DFT results

crystal, system, functional, remark, core-level O 1s binding-energy shift (relative to its element's mean in the defect-free film) [eV]
amorphous InGaZnO4 of low density (5.53 g/cm³), "O atom (neighbours Ga at 1.82 Å (which has 5 O), Ga at 1.88 Å (5 O), Zn at 1.92 Å (4 O); 3.46 Å from the defect) at interstitial H (charge -1; as H on metal; nearest metals In at 1.9 Å, In at 2.3 Å, Ga at 3.2 Å, In at 3.2 Å and In at 3.3 Å)", HSE06 ΔSCF on r²SCAN geometries, "not checked against measurements; a learned potential made the glass; usually not the lowest form at this charge; without the cell's charged background, about 0.2 eV higher per unit of positive charge", -0.01